Compound  Symmetry  System  Theory  Remark  Result
clean (110) surface of RuAl  -  Cl atom (bonded to W) of intact adsorbed WOCl4, adsorbed at an areal density of 1.00/nm²  PBEsol ΔSCF on r2SCAN+rVV10 geometries  not checked against measurements; at best metastable, as a reacted form is lower; a charge-transfer final state, so the main line may lie higher  Cl 2p3/2 CLS vs. W-bonded Cl in gas-phase WOCl$_{4}$ (WF of the adsorbate-free surface added) -3.20 eV
AlCl₃/Cu(111), clean surface  -  molecularly adsorbed at 1.14 per nm²  RPA@PBEsol//r2SCAN+rVV10  not checked against measurements; counts from the monomer, though the vapour can be largely dimers  binding energy to the surface (negative if bound) -1.02 eV
amorphous InGaZnO_x (In/Ga/Zn molar ratio 4/1/1)  -  O atom (bonded to 3 In; to 3 In and 1 Zn without the defect; 2.36 Å from the defect) at an O vacancy (charge +2; the missing O was bonded to 3 In and 1 Ga; nearest metals In at 2.2 Å, Ga at 2.2 Å, In at 2.4 Å, In at 2.7 Å and Zn at 3.0 Å)  LAK on r2SCAN geometries  such values missed their lab check; a learned potential made the glass; includes a lasting rearrangement of the glass  ¹⁷O quadrupole coupling constant (C_Q) 5.30 MHz
a-InGaZnO$_{4}$ at a low density of 5.53 g/cm³  -  H atom (neighbours Ga at 1.62 Å (which has 3 O), In at 2.10 Å (4 O); nearest O at 2.60 and 2.69 Å) at an O vacancy holding one H (charge 0; as H on metal; the missing O was bonded to 2 In and 1 Ga; nearest metals In at 1.9 Å, Ga at 2.0 Å, In at 2.2 Å, Zn at 3.9 Å and Zn at 3.9 Å)  HSE06 on r2SCAN geometries  not checked against measurements; a learned potential made the glass; this form is never the stable one in HSE06  isotropic ¹H HFCC 82.3 MHz; A$_{min}$(¹H) (hyperfine principal value of smallest magnitude) 76.6 MHz; second-strongest principal hyperfine coupling to the hydrogen-1 nucleus 79.8 MHz; ¹H hyperfine interaction along the principal axis of strongest coupling 90.5 MHz
zinc-blende InSb  F-43m  W on In's site, in the growth that favours it most, with chemical potentials relative to the elements of 0 eV for W and -0.41 eV for In  r2SCAN+rVV10 with HSE06 band edges  an unsure finite-size correction; not checked against measurements  defect formation energy at the valence band maximum (q = +3) 3.94 eV; defect formation energy at the valence band maximum (q = +1) 2.98 eV; formation energy with the Fermi level at midgap 3.16 eV
zirconium–lutetium neutral-atom pair in isolation  -  lowest-lying state found, measured from the free-atom dissociation limit  scalar-relativistic CCSD(T)  not checked against measurements; less sure, as one determinant describes the pair poorly  interaction potential at an internuclear distance of 2 Å 1.042 eV; interaction potential at an internuclear distance of 2.2 Å -0.442 eV
reaction MgCl(OH)(g) + e⁻ → Mg(OH)⁺(g) + Cl⁻(g) + e⁻  -  -  B2GP-PLYP-D3(BJ)//ωB97X-D3(BJ)  not checked against measurements  thermodynamic threshold (T = 0 K) 8.67 eV
gas-phase EI fragmentation pathway GeCl$_{3}$Br + e⁻ → GeCl$_{2}$Br + Cl⁺ + 2e⁻  -  -  B2GP-PLYP-D3(BJ)//ωB97X-D3(BJ)  not checked against measurements  thermodynamic threshold (T = 0 K) 16.60 eV
bare Ru(0001)  -  reaction [C2F3O2]* + Hf(NMe2)4 → NMe2* + [C2F3O2]Hf(NMe2)3* (Hf(NMe2)4 = tetrakis(dimethylamido)hafnium) at a full inhibitor layer of CF3COOH (bound by CF3COOH → C2O2F3* + ½ H2; 6.3 per nm²), less one molecule per cell,, 1.57 nm² cell  optB88-vdW//r2SCAN+rVV10  not checked against measurements; from a constrained structure, not a true saddle  saddle-point energy relative to the isolated reactants 0.76 eV
amorphous InGaZnO_x (In/Ga/Zn molar ratio 1/1/4)  -  O atom (bonded to 2 Ga and 2 Zn; 3.79 Å from the defect) at interstitial H (charge +1; as a hydroxyl; nearest metals Zn at 2.3 Å, Ga at 2.4 Å, Ga at 2.7 Å, Zn at 2.8 Å and Zn at 3.2 Å)  r2SCAN  such values missed their lab check; a learned potential made the glass; includes a lasting rearrangement of the glass  ¹⁷O quadrupole coupling constant (C_Q) 3.61 MHz; quadrupolar asymmetry parameter η$_{Q}$ 0.35
amorphous SiO2 with 4.1 OH per nm²  -  reaction O-H* + acetone → O-(acetone·H)*, 1.45 nm² cell, gas at 10 Pa  transition-state theory on ωB97M-V//r2SCAN+rVV10  r2SCAN+rVV10 missed its lab check on sticking probabilities; one patch of a glass that a learned potential made; the product can fall back, so it assumes a further step that takes 1 s; the slab has a lower form  common logarithm of the net per-site reaction rate in s⁻¹ at 150 °C, competition from other reactions ignored -8.8; common logarithm of the net per-site reaction rate in s⁻¹ at 250 °C, competition from other reactions ignored -9.9; common logarithm of the net per-site reaction rate in s⁻¹ at 350 °C, competition from other reactions ignored -10.6; common logarithm of the net per-site reaction rate in s⁻¹ at 450 °C, competition from other reactions ignored -11.2
transition state of the gas-phase reaction MoCp2 + HOSiH2OSiH2OH → MoH(OSiH2OSiH2OH)Cp2  -  singlet path; second reactant: a molecular model of a pair of neighbouring silanols; surface modeled: silica  ωB97X-D3(BJ)  -  absolute frequency of the imaginary mode 1328 cm⁻¹; q$_{Hirshfeld}$ (first reactant fragment) 0.28 e
aqueous-phase scission of the gallium–phosphorus bond in Ga(OH)$_{2}$(H$_{2}$O)-PH$_{2}$ (a molecular model for GaP) by the OH⁻ ion  -  4 extra explicit H2O, [etchant] = 1 M, hydrolysis pathway  PBE0-D3(BJ)/SMD//B3LYP-D4  this method missed its lab check; the change with temperature is unreliable; the vibrations don't confirm a saddle; the metal has fewer neighbors than in many solids, so may react far more easily than its film; the metal may hold too few waters; ωB97M-V's barriers on metals are below measured ones  log₁₀(k$_{TST}$/s⁻¹) per bond (80 °C, [etchant] = 1 M) -0.6
gas-phase dissociative electron attachment e⁻ + GeH2(SMe2) → GeH(SMe2) + H⁻  -  -  CCSD(T)//ωB97X-D3(BJ)  not checked against measurements  thermodynamic threshold (T = 0 K) 2.27 eV
orthorhombic Hf0.5Zr0.5O2(100) on amorphous Al2O3  -  O atom (bonded to 3 Al at 1.75 to 2.01 Å; 2.0 Å into the amorphous Al2O3 from the interface) in a stack  PBEsol ΔSCF on HSE06 geometries  atoms' shifts narrowly missed their lab check; one small model of the interface; the alloy is an ordered stand-in; includes this model's interface dipole  O 1s core-level shift relative to the mean binding energy inside orthorhombic Hf$_{0.5}$Zr$_{0.5}$O$_{2}$ 0.32 eV; initial-state part of the O 1s shift (relative to the mean line inside the orthorhombic Hf0.5Zr0.5O2) -0.49 eV; final-state (screening) part of the O 1s shift (relative to the mean line inside the orthorhombic Hf0.5Zr0.5O2) 0.81 eV
aqueous cleavage of the Si-O bond of Si(OH)-O at a corner of the prism Si6O9, on the edge between its two triangles, whose other corners bear H (a cluster model of SiO2) by HF with H3O⁺  -  3 further explicit waters, etchant at 1 mol/L, its parts already together, a second alternative to the lowest path found, associative path  ωB97M-V/SMD//B3LYP-D4  this method missed its lab check  Gibbs energy of activation at 25 °C taken as the largest increase from the reactants or any preceding minimum 73.2 kJ mol⁻¹
zinc incorporated at one Si lattice site 5.1 Å beneath the PtSi(011) surface (Si-terminated)  -  unit cell with b < a < c  rev-vdW-DF2  this method missed its lab check on pure metals  substitution energy of Zn for Si relative to bulk Zn and bulk Si -0.08 eV
TiC(100)-supported Co_5 cluster (bare support)  -  lowest-lying isomer found, unreacted with the support  r2SCAN+rVV10  this method missed its lab check; rests on an intact structure that is metastable against reacting with the surface  average adatom–adatom binding energy per atom of the cluster, isolated-adatom reference (positive = attractive) 0.90 eV; adatom detachment energy (one atom, final state an isolated adatom) 0.98 eV; cluster binding energy per atom with respect to atoms in vacuum (> 0 if bound) 3.86 eV; E_3 + E_2 − E$_{N}$ (adsorbed clusters, N the total number of atoms) 1.53 eV
reaction H$_{3}$PO$_{4}$ + GaCl$_{2}$(NH$_{2}$)(H$_{2}$O) → NH$_{3}$ + P(O)(OH)$_{2}$(OGaCl$_{2}$(H$_{2}$O)) in water  -  undissociated species, c = 1 mol/L, pure H2O as implicit solvent only  ωB97M-V/C-PCM//B3LYP-D4  checked against only a few measurements  G(products) − G(reactants) at 25 °C 18.2 kJ mol⁻¹
clean Si-Co-Si trilayer-terminated CoSi$_{2}$(111)  -  surface Si atom (bonded to 3 Co and 2 Si, and to N of the adsorbate; 0.1 Å above the adsorbate-free surface's top heavy atom) beside intact adsorbed Sn(NMe2)4, adsorbed at an areal density of 0.91/nm²  RPBE ΔSCF on r2SCAN+rVV10 geometries  its lab check passed, but had no case like this; partly dissociated, with a bond stretched by over 18%; at best metastable, as a reacted form is lower  Si 2p3/2 core-level binding energy (CLBE, Fermi-level reference, aligned to one measured peak) 99.60 eV; XPS chemical shift of Si 2p3/2 from the substrate component 0.10 eV
titanium monoaluminide  P4/mmm  one F atom captured by the Ti monovacancy, F coordinated by 4 Ti, one Al displaced from its lattice site onto the Ti sublattice  r2SCAN  run without spin, though r2SCAN would give the crystal moments  smallest ħω of the three localized F modes in a rigid host lattice 34 meV; second-lowest of the three local vibrational mode energies of F (host atoms fixed) 38 meV; highest of the three localised-mode energies of fluorine (frozen host) 39 meV
amorphous In-Ga-Zn oxide (In:Ga:Zn = 3:1:1)  -  O atom (neighbours Zn at 2.00 Å (which has 4 O), In at 2.10 Å (5 O), In at 2.16 Å (6 O), In at 2.53 Å (6 O)), defect-free, quenched sample 4, 1 eV broadening, energy scale calibrated to ZnO's measured peak  LAK with a full core hole on r2SCAN geometries  not checked against measurements; a learned potential made the glass  maximum cross-section σ$_{max}$ of the 1st of 3 O K-edge absorption peaks 1.21 Mb; maximum cross-section σ$_{max}$ of O K-edge absorption peak 2 of 3 0.78 Mb; O K-edge NEXAFS cross section at the 3rd of 3 maxima 0.47 Mb
gaseous TaFCl⁺  -  triplet, cation of: chlorofluorotantalum  ωB97X-D3(BJ)  -  harmonic frequency 1 of 3 (lowest to highest) 124 cm⁻¹; harmonic frequency 2 of 3 (lowest to highest) 475 cm⁻¹; harmonic frequency 3 of 3 (lowest to highest) 760 cm⁻¹
monoclinic hafnium(IV) oxide  -  substitutional osmium impurity at the hafnium site ($\mathrm{Os_{Hf}}$), spin state with total moment 2 μB for defect charge +2 and 3 μB for defect charge +1  DD-r2SCAN  a lower electronic state was found; the carrier changes its orbital on the way; the host also self-traps holes; from an extrapolated curve; such barriers missed their lab check, and real ones can be far lower  E$_{b}$,p (classical, CC diagram, q = +1 before capture) 0.00 eV
single Ni adatom on a freestanding 1T-HfSe$_{2}$ monolayer  -  -  HSE06  such sites, shapes and spins missed their lab check  vertical distance of Ni above the outermost atomic plane, charge -2 0.07 Å; net atomic charge of Ni from Bader analysis, charge state -2 -0.14 e
SiCH₂CHCH₂ adsorbed on the Si-terminated NiSi₂(111) surface  -  -  RPBE//rev-vdW-DF2  the same calculation in rev-vdW-DF2 missed its lab check  E$_{form}$ (ref. CH$_{4}$(g), SiH$_{4}$(g), H$_{2}$(g)) 3.30 eV
free-standing (001) slab of polar orthorhombic (Pca21) ZrO$_{2}$ with 6 cation layers  -  [001] polar axis, 1×2 in-plane cell, 1 F⁻ per 53 Å² cell added to the positive side, each paired with one F replacing O on the negative side  r2SCAN+rVV10  not checked against measurements  ECN of cation layer 1 from the P+ surface 5.2; ECN of cation layer 2 from the P+ surface 6.7; ECN of cation layer 3 from the P+ surface 6.3; ECN of cation layer 4 from the P+ surface 6.7; ECN of cation layer 5 from the P+ surface 6.7; ECN of cation layer 6 from the P+ surface 5.3
gas-phase reaction SnMe(NMe2)3 + HF → SnF(NMe2)3 + CH4  -  -  PBE0-D3(BJ)  -  imaginary frequency of the transition state (absolute value) 1028 cm⁻¹; d(F-H) of the breaking bond in the transition state 1.169 Å; d(Sn-C) of the breaking bond in the transition state 2.379 Å; r‡(C···H), forming 1.377 Å; r‡(Sn···F), forming 2.291 Å
an O vacancy with added 2 H near the interface of amorphous SiO2 on amorphous InGaZnO4 (model 2)  -  3.2 Å into the amorphous InGaZnO4 from interface 1  HSE06  one site in one model; a nearby site is lower; a lower state of another sort isn't counted; a lower structure may be missing; the passivant doesn't stay bonded at the defect; binding against interstitial H probably comes from the glass's unlike sites, not an attraction; the defect moves or rebonds away from this site; an unsure charge correction; its depth differs with its charge; not checked against measurements  H binding energy, positive when bound, referenced to 2 separate H_i 5.0 Å into a-InGaZnO$_{4}$, E$_{F}$ at mid-gap of a-InGaZnO$_{4}$ 1.29 eV
hybrid organosilica glass (SiCOH) with CH$_{2}$ substituted for one in four bridging oxygens (simulation cell Si$_{32}$C$_{16}$O$_{48}$H$_{32}$)  -  reaction Si-C + H2O → Si-OH + H-C of one molecule with one Si-C bond, attack at the Si of one SiO3C1 unit, 1.86 Å bond taken as typical, leaving C attached to 2 H and 2 Si at 106°, 109° and 117° to this bond  transition-state theory on r2SCAN+rVV10  not checked against measurements; the glass is a bond-switching model; may be several orders of magnitude too high; no tunnelling or back reaction  base-10 logarithm of the unimolecular rate constant in s⁻¹ for reaction of the pre-reactive complex at 25 °C -25.1; log10 of the reaction rate per bond in s⁻¹ at 25 °C, in equilibrium with the gas at 1 bar -26.0
aluminium nitride  P6$_{3}$mc  wurtzite phase, under pure shear stress on the (11$\bar{2}$2) plane in the [$\bar{1}$$\bar{1}$23] direction  r2SCAN  -  strain along the plane normal under 1.4% shear 0.1 %; strain along the plane normal under 3.5% shear 0.2 %; strain along the plane normal under 7% shear 0.7 %; strain along the plane normal under 10.5% shear 1.3 %; strain along the plane normal under 14% shear 2.1 %; strain along the plane normal under 17.5% shear 2.9 %
elemental silicon  Fd$\bar{3}$m  Si primary knock-on atom (PKA), bonded to 4 Si, 144-atom cell at 0 K  r2SCAN molecular dynamics  not checked against measurements; may be too low, as the damage wasn't relaxed  lowest threshold displacement energy (for any lasting damage, of 34 directions tried) 10.4 eV; lowest threshold displacement energy (for a Frenkel pair, not necessarily of the struck atom, of 34 directions tried) 10.4 eV